1. Al4HfS8 (P2/m): r2SCAN+D4 incompressibility 38 GPa
2. Al7As14Ga8Ge2Si (Cm): r²SCAN incompressibility 73 GPa
3. Be2N2Yb (I4/mcm): r²SCAN incompressibility 130 GPa
4. Ga2GeMgP4 (I-42m): r²SCAN incompressibility 79 GPa
5. Cs2Mg3S4 (Ibam): r2SCAN+rVV10 incompressibility 29 GPa
6. Ru2SnTe (Pmn21): r2SCAN+rVV10 incompressibility 155 GPa
7. LuN4Pa3 (Cmmm): r²SCAN incompressibility 219 GPa
8. C8Hf2O8YZr10 (C2/m): r²SCAN incompressibility 138 GPa
9. Ga2IrLa6 (P-62m): PBEsol incompressibility 55 GPa
10. Al4AuCu5Ga2O12 (P2/m): r²SCAN incompressibility 183 GPa
11. Al2ReSi6W8 (I4mm): r²SCAN incompressibility 249 GPa
12. Al13Ni3Ta8 (R-3m): r²SCAN incompressibility 179 GPa
13. pyrochlore Cd2Ir2O7: r²SCAN incompressibility 191 GPa
14. GaIr2O6 (P42/mnm): r²SCAN incompressibility 260 GPa
15. PdTe3 (P-3m1): r²SCAN incompressibility 43 GPa
16. V2W4B2C5 (P-6m2): r²SCAN incompressibility 362 GPa